Calculated properties

amorphous InGaZnO4 (cooled at 3 K/ps), In atom (bonded to 5 O; to 4 O without the defect; 2.88 Å from the defect) at interstitial H (charge -1; as H on metal; nearest metals In at 1.8 Å, Ga at 2.7 Å, Zn at 2.9 Å, Ga at 2.9 Å and In at 2.9 Å) by r2SCAN (remark: such values missed their lab check, which had only other elements; a learned potential made the glass; usually not the lowest form at this charge; includes a lasting rearrangement of the glass) => quadrupole coupling C_Q of ¹¹⁵In -324 MHz, field-gradient asymmetry η 0.79